Simulation summary

[r2SCAN meta-GGA] Nb4AlC2 (#63): surface energy γ of the lowest-energy face in its most stable termination at the carbon-rich limit = 2.17 J/m^2, Φ (lowest-energy face, lowest-energy termination, C-rich limit) = 4.27 eV
[r2SCAN meta-GGA] Re2BC (P-6m2): surface energy γ of the lowest-energy face in its most stable termination at the carbon-rich limit = 3.39 J/m^2, Φ (lowest-energy face, lowest-energy termination, C-rich limit) = 4.38 eV
[r2SCAN meta-GGA] W3IrC2 (P-6m2), rich: C: surface energy γ of the lowest-energy face in its most stable termination at the carbon-rich limit = 2.45 J/m^2, Φ (lowest-energy face, lowest-energy termination, C-rich limit) = 4.40 eV
[r2SCAN meta-GGA] HfTi2Nb2C4As (#166): surface energy γ of the lowest-energy face in its most stable termination at the carbon-rich limit = 1.21 J/m^2, Φ (lowest-energy face, lowest-energy termination, C-rich limit) = 5.58 eV